Within r2SCAN+rVV10, wurtzite-structure Al$_{0.75}$Sc$_{0.25}$N with 8.33% of its cation sites occupied by Ga ((0001) film, -1% epitaxial strain, one Al$_{32}$Sc$_{12}$Ga$_{4}$N$_{48}$ SQS supercell) is found to have a Bader charge of Al (average) of 2.50 e, a Bader charge of Ga (average) of 1.64 e, a Bader charge of Sc (average) of 1.88 e and a Bader charge of N (average) of -2.27 e.

Within r2SCAN+rVV10, Al$_{0.75}$Sc$_{0.25}$N, layered hexagonal, buckling suppressed by constraint, Y dopant on 8.33% of cation sites (0% biaxial strain relative to the wurtzite phase's (0001) plane, one Al$_{32}$Sc$_{12}$Y$_{4}$N$_{48}$ SQS cell) is found to have a Bader charge of Al (average) of 2.51 e, a Bader charge of Y (average) of 1.92 e, a Bader charge of Sc (average) of 1.85 e and a Bader charge of N (average) of -2.30 e.

Within r2SCAN+rVV10, sphalerite-type AlN with Yb occupying 33.3% of the cation sublattice (fully relaxed Al$_{32}$Yb$_{16}$N$_{48}$ supercell, one special quasi-random structure) is found to have a Bader charge of Al (average) of 2.48 e, a Bader charge of Yb (average) of 1.89 e and a Bader charge of N (average) of -2.28 e.

Pca21-phase ZrO$_{2}$ doped with 6.25% Al and 6.25% Gd (cation-site basis) and containing 3.12% compensating O vacancies (O-site basis) (fully relaxed Zr$_{28}$Al$_{2}$Gd$_{2}$O$_{62}$ supercell, one special quasi-random structure) was studied in r2SCAN+rVV10 (remark: a more distorted form of the stress-free polar phase is lower), where its Bader charge of Al (average) equals 2.58 e, its Bader charge of Zr (average) equals 2.68 e, its Bader charge of Gd (average) equals 2.19 e and its Bader charge of O (average) equals -1.36 e.

AlN, layered hexagonal, buckling suppressed by constraint, Dy dopant on 8.33% of cation sites (fully relaxed Al$_{44}$Dy$_{4}$N$_{48}$ supercell, one special quasi-random structure) was studied in r2SCAN+rVV10, where its Bader charge of Al (average) equals 2.52 e, its Bader charge of Dy (average) equals 1.86 e and its Bader charge of N (average) equals -2.46 e.

Within r2SCAN+rVV10, tetragonal P42/nmc HfO$_{2}$ with Al substituting 6.25% of the cation sites and charge-compensating vacancies on 1.56% of the O sites (coherent with the (001) plane of the polar phase at 0% biaxial strain, in its own most stable orientation, one SQS supercell (Hf$_{30}$Al$_{2}$O$_{63}$)) (remark: the tetragonal cell is distorted, and is tetragonal only on average) is found to have a Bader charge of Al (average) of 2.58 e, a Bader charge of Hf (average) of 2.73 e and a Bader charge of O (average) of -1.38 e.

Within r2SCAN+rVV10, wurtzite AlN alloyed with Be at 8.33% of the metal sites and O at 8.33% of the non-metal sites (fully relaxed Al$_{44}$Be$_{4}$N$_{44}$O$_{4}$ supercell, one special quasi-random structure) is found to have a Bader charge of Al (average) of 2.50 e, a Bader charge of Be (average) of 1.74 e, a Bader charge of N (average) of -2.50 e and a Bader charge of O (average) of -1.76 e.

Al$_{0.67}$Sc$_{0.33}$N, layered hexagonal, buckling suppressed by constraint, B dopant on 8.33% of cation sites (0% biaxial strain relative to the wurtzite phase's (0001) plane, one Al$_{28}$Sc$_{16}$B$_{4}$N$_{48}$ SQS cell) was studied in r2SCAN+rVV10, where its Bader charge of Al (average) equals 2.51 e, its Bader charge of Sc (average) equals 1.87 e, its Bader charge of B (average) equals 2.25 e and its Bader charge of N (average) equals -2.27 e.

AlN, layered hexagonal, buckling suppressed by constraint, Er dopant on 4.17% of cation sites (fully relaxed Al$_{46}$Er$_{2}$N$_{48}$ supercell, one special quasi-random structure) was studied in r2SCAN+rVV10, where its Bader charge of Al (average) equals 2.52 e, its Bader charge of Er (average) equals 1.88 e and its Bader charge of N (average) equals -2.50 e.

hexagonal wurtzite Al$_{0.67}$Sc$_{0.33}$N having Zn on 6.25% of its cation sites and compensating vacancies on 2.08% of its N sites (fully relaxed Al$_{29}$Sc$_{16}$Zn$_{3}$N$_{47}$ supercell, one special quasi-random structure) was studied in r2SCAN+rVV10, where its Bader charge of Al (average) equals 2.49 e, its Bader charge of Sc (average) equals 1.88 e, its Bader charge of Zn (average) equals 1.00 e and its Bader charge of N (average) equals -2.24 e.

Within r2SCAN+rVV10, Ca/O co-substituted B1-AlN (Ca on 8.33% of cation sites, O on 8.33% of anion sites) (fully relaxed Al$_{44}$Ca$_{4}$N$_{44}$O$_{4}$ supercell, one special quasi-random structure) is found to have a Bader charge of Al (average) of 2.54 e, a Bader charge of Ca (average) of 1.40 e, a Bader charge of N (average) of -2.51 e and a Bader charge of O (average) of -1.72 e.

Within r2SCAN+rVV10, rock salt Al0.83Sc0.17N with compensating vacancies on 4.17% of the cation sites and compensating vacancies on 4.17% of the N sites (fully relaxed Al$_{38}$Sc$_{8}$N$_{46}$ supercell, one special quasi-random structure) is found to have a Bader charge of Al (average) of 2.53 e, a Bader charge of Sc (average) of 1.88 e and a Bader charge of N (average) of -2.41 e.